{"compound": "Mg2ZnO3", "space_group": "I4/mmm", "method": "HSE03", "calculated direct band gap [eV]": 4.920}